Computed values

* YScO3 (Pnma), La substituting for Y, 1 in 8: r²SCAN substitution energy 0.36 eV
* Nb1 Ru6 Ta2 Ti3 (P-3m1, #164), W substituting for Ta (W_{Ta}), 1 out of 8: SOGGA11 (remark: doubtful: it includes the strain energy of another functional's geometry) substitution energy 1.47 eV
* Mo4 O3 Zr9 (P6₃/mmc, #194), Hf substituting for Zr (Hf_{Zr}) (14-fold site), 1 out of 18: BEEF-vdW substitution energy -0.06 eV
* HfNb2TiO8 (Pm), N substituting for O (site 4 of 8), 1 in 16: GGA-PBEsol (remark: doubtful) substitution energy 2.42 eV
* L12 Ni₃Sn (Pm-3m, #221), Ag substituting for Sn (Ag_{Sn}), 1 out of 8: GGA-PBEsol substitution energy 2.18 eV
* rocksalt zirconium carbide, Pb substituting for Zr (Pb_{Zr}), 1 out of 16: r2SCAN+SOC substitution energy 7.95 eV
* Cu2HfSe3 (P-1), I substituting for Se (next to 3 Cu and 3 Hf), 1 in 12: DFT-LDA (remark: doubtful: it includes the strain energy of another functional's geometry) substitution energy 1.24 eV
* Cd2 Hg1 S4 Zn1 (Pm, #6), In substituting for Hg (In_{Hg}), 1 out of 4: GGA-PBEsol substitution energy -0.10 eV
* Br1 H1 Hf1 S1, Ta substituting for Hf (Ta_{Hf}) in a sheet, 1 out of 9: HSE (remark: doubtful: it includes the strain energy of another functional's geometry) substitution energy 3.17 eV
* Cu1 K1 S1 (Pnma, #62), Pb substituting for Cu (Pb_{Cu}), 1 out of 8: r²SCAN substitution energy 1.02 eV
* Ga1 In3 P2 Sb2 (P1, #1), Sn substituting for Sb (Sn_{Sb}) (site 2 of 2), 1 out of 8: PET-MAD-S 1.6 (machine-learned potential) substitution energy 0.74 eV
* magnesium hexafluorostannate (MgSnF₆) (R-3, #148), Sb substituting for Sn (Sb_{Sn}), 1 out of 4: PET-OMat-S+D3(BJ) (machine-learned potential) substitution energy 1.76 eV
* La3 O6 Zn1 (Cmc2₁, #36), Al substituting for Zn (Al_{Zn}), 1 out of 4: GGA-PBEsol substitution energy -5.61 eV
* C2 Hg1 I1 K1 N2 (Cmcm, #63), Ba substituting for K (Ba_{K}), 1 out of 6: r2SCAN+rVV10 (remark: doubtful) substitution energy -0.64 eV
* rubidium metaphosphate (RbPO₃) (P2₁/c, #14), Cs substituting for Rb (Cs_{Rb}), 1 out of 8: PET-OMat-S (machine-learned potential) (remark: doubtful: the cell isn't fully relaxed) substitution energy 0.01 eV
* Al4 S1 Se2 Te1 (P3m1, #156), Bi substituting for S (Bi_{S}), 1 out of 4: DFT-LDA (remark: doubtful: it includes the strain energy of another functional's geometry) substitution energy 2.78 eV
* Bi4 Ge1 S1 Te6 (P-3m1, #164), Se substituting for Te (Se_{Te}) (site 3 of 3), 1 out of 18: DFT-LDA substitution energy -0.17 eV
* Au5Sn (R32), Sc substituting for Sn, 1 in 4: r2SCAN+SOC (remark: doubtful) substitution energy -2.61 eV
* Cu3Au-type VPt₃, Ta substituting for Pt (Ta_{Pt}), 1 out of 24: MACE-MPA-0 (machine-learned potential) substitution energy -0.56 eV
* Si2N2O (Cmc21), Pd substituting for Si, 1 in 24: GGA-PBEsol (remark: doubtful: the cell isn't fully relaxed) substitution energy 9.03 eV
* Bi2 Rh1 Y1 (C2/m, #12), Au substituting for Rh (Au_{Rh}), 1 out of 8: r²SCAN (remark: doubtful: the cells may differ in a second way, such as a distortion that only some of them made, so their differences needn't come from the stated change) substitution energy 0.27 eV
* ilmenite cadmium metastannate, N substituting for O (N_{O}), 1 out of 24: GGA-PBEsol substitution energy 4.72 eV
* Al5 Co1 Cu2 Ni2 (P4mm, #99), Zn substituting for Al (Zn_{Al}) (next to 6 Al, 4 Co and 4 Cu), 1 out of 20: r²SCAN (remark: doubtful) substitution energy 0.75 eV
* epsilon-Fe2N-type ditungsten carbide, Au substituting for W (Au_{W}), 1 out of 18: N12 substitution energy 2.98 eV
* O2 Sc1 Sn1 (R-3m, #166), Mn substituting for Sn (Mn_{Sn}), 1 out of 7: r2SCAN+rVV10 (remark: doubtful) substitution energy -1.00 eV
* Ag1 Au7 In2 Sn2 (C2/m, #12), Al substituting for Sn (Al_{Sn}), 1 out of 4: HSE substitution energy 0.17 eV
* Sc2 Se1 (P6₃/mmc, #194), Ta substituting for Sc (Ta_{Sc}), 1 out of 16: GGA-PBEsol substitution energy 1.28 eV
* In2Ga4As5Sb (C2), Ge substituting for As (site 1 of 3), 1 in 10: GGA-PBEsol (remark: doubtful: it relaxed to a cell whose proportions differ from the given one's by over 8%) substitution energy 0.97 eV
* Br1 P1 Zn2 (P-4m2, #115), Se substituting for Br (Se_{Br}), 1 out of 8: r²SCAN substitution energy 1.08 eV
* Mg5GaSn (P4/mmm), Cd substituting for Ga, 1 in 8: PET-MAD-S 1.6 (machine-learned potential) substitution energy 0.30 eV
* La4 P2 Sb1 Se1 (P2/m, #10), As substituting for P (As_{P}) (site 1 of 2), 1 out of 8: DFT-LDA (remark: doubtful: it includes the strain energy of another functional's geometry) substitution energy 0.00 eV
* ZrNi2Si2 (I4/mmm), Zn substituting for Ni, 1 in 10: r2SCAN+rVV10 substitution energy 1.13 eV